DFT results

Q: What does r²SCAN+rVV10 give for polar orthorhombic (Pca21) HfO2 with Ce on 12.5% of the cation sites ((111) film at 0% biaxial strain, one quasi-random Hf28Ce4O64 cell)?
A: The effective coordination of Ce atoms is 6.7, the average bond length of Ce is 2.268 Å, the effective coordination of Hf atoms is 6.8, the average bond length of Hf is 2.136 Å, the effective coordination of O atoms is 3.4 and the average bond length of O is 2.147 Å.

Q: What does r²SCAN+rVV10 give for cerium-doped Hf0.5Zr0.5O2 in the polar Pca2_1 phase, Ce on 6.25% of cation sites ((001) thin film under -1% biaxial strain, one quasirandom Hf15Zr15Ce2O64 supercell)?
A: The effective coordination of Ce atoms is 6.7, the average bond length of Ce is 2.255 Å, the effective coordination of Hf atoms is 6.8, the average bond length of Hf is 2.128 Å, the effective coordination of Zr atoms is 6.8 and the average bond length of Zr is 2.140 Å.

Q: What does r²SCAN+rVV10 give for cerium-doped ZrO2 in the polar Pca2_1 phase, Ce on 6.25% of cation sites ((111) thin film under -2% biaxial strain, one quasirandom Zr30Ce2O64 supercell)?
A: The effective coordination of Ce atoms is 6.8, the average bond length of Ce is 2.255 Å, the effective coordination of Zr atoms is 6.8, the average bond length of Zr is 2.135 Å, the effective coordination of O atoms is 3.4 and the average bond length of O is 2.139 Å.

Task: estimate the r²SCAN+rVV10 result for cerium-doped Hf0.25Zr0.75O2 in the polar Pca2_1 phase, Ce on 6.25% of cation sites (fully relaxed, single Zr23Hf7Ce2O64 SQS).
Answer: effective coordination of Ce atoms 6.7, average bond length of Ce 2.264 Å, effective coordination of Zr atoms 6.8, average bond length of Zr 2.148 Å, effective coordination of Hf atoms 6.8 and average bond length of Hf 2.136 Å

Q: What does r²SCAN+rVV10 give for m-phase HfO2 (P21/c) with a cerium content of 6.25% of all cations (in-plane lattice fixed to the polar phase's (111) plane at +1% biaxial strain, most stable orientation of this phase, one Hf30Ce2O64 special quasirandom structure) (remark: the monoclinic phase is strongly distorted)?
A: The effective coordination of Ce atoms is 6.3, the average bond length of Ce is 2.262 Å, the effective coordination of Hf atoms is 6.1, the average bond length of Hf is 2.112 Å, the effective coordination of O atoms is 3.1 and the average bond length of O is 2.121 Å.

Q: What does r²SCAN+rVV10 give for orthorhombic antipolar HfO2 (space group No. 61, Pbca) containing cerium on 6.25% of its cation sites (fully relaxed, single Hf30Ce2O64 SQS)?
A: The effective coordination of Ce atoms is 6.8, the average bond length of Ce is 2.260 Å, the effective coordination of Hf atoms is 6.9, the average bond length of Hf is 2.137 Å, the effective coordination of O atoms is 3.4 and the average bond length of O is 2.140 Å.

Q: What does r²SCAN+rVV10 give for orthorhombic antipolar HfO2 (space group No. 61, Pbca) containing cerium on 3.12% of its cation sites (fully relaxed, single Hf31CeO64 SQS)?
A: The effective coordination of Ce atoms is 6.8, the average bond length of Ce is 2.258 Å, the effective coordination of Hf atoms is 6.9, the average bond length of Hf is 2.135 Å, the effective coordination of O atoms is 3.4 and the average bond length of O is 2.136 Å.

Q: What does r²SCAN+rVV10 give for tetragonal (P42/nmc) ZrO2 with Ce on 12.5% of the cation sites, with the dopants filling adjacent cation planes in turn, normal to the polar phase's c axis (stress-free, Zr28Ce4O64 cell)?
A: The effective coordination of Ce atoms is 7.8, the average bond length of Ce is 2.304 Å, the effective coordination of Zr atoms is 6.6, the average bond length of Zr is 2.157 Å, the effective coordination of O atoms is 3.4 and the average bond length of O is 2.175 Å.